Q: What does revPBE give for the neutral hydrogen interstitial (H_{i}) in Al2GaN3 in Immm, #71 (30-atom cell, from the pure elements) (remark: doubtful: it includes the strain energy of another functional's geometry)?
A: The defect formation enthalpy ΔHf is 3.72 eV.

Task: estimate the LDA result for a neutral P interstitial in Ga7P4As3 in R3 (42-atom cell, from the pure elements) (remark: doubtful: it includes the strain energy of another functional's geometry).
Answer: defect formation enthalpy ΔHf 3.19 eV

Task: estimate the AM05 result for a neutral carbon vacancy (V_{C}) (4-fold site) in Si3CGe2 in P3m1, #156 (36-atom cell, from the pure elements) (remark: doubtful: it includes the strain energy of another functional's geometry).
Answer: defect formation enthalpy ΔHf -2.09 eV

Q: What does PBE give for a neutral iron vacancy (V_{Fe}) in ε-triiron nitride (24-atom cell, Fe-rich)?
A: The defect formation enthalpy ΔHf is 1.14 eV.